Calculated properties

harmonic transition-state theory on RPBE//rev-vdW-DF2 predicts that the reaction SiI* → I* + Si* on Mo/Si-terminated tetragonal MoSi2(110) (remark: no saddle, as the path falls straight to the products) has a base-10 logarithm of the forward reaction rate constant in s⁻¹ at 200 °C of 11.4, a base-10 logarithm of the forward reaction rate constant in s⁻¹ at 300 °C of 11.5, a base-10 logarithm of the forward reaction rate constant in s⁻¹ at 400 °C of 11.6 and a log10 of the reverse rate coefficient in s⁻¹ per surface site at 300 °C, for unit coverages of the reacting species of 8.4. harmonic transition-state theory on rev-vdW-DF2 predicts that the reaction Al(C2H5)3* → Al(C2H5)2* + C2H5* on Al-terminated θ-CuAl2(001) precovered with 8.2 Cl per nm² (1.46 nm² cell) (remark: this method missed its lab check on clean surfaces' barriers; the surface itself rearranges; may be too fast, as any rise to the separated fragments isn't counted) has a base-10 logarithm of the forward reaction rate constant in s⁻¹ at 200 °C of 6.1, a base-10 logarithm of the forward reaction rate constant in s⁻¹ at 300 °C of 7.0 and a base-10 logarithm of the forward reaction rate constant in s⁻¹ at 400 °C of 7.7.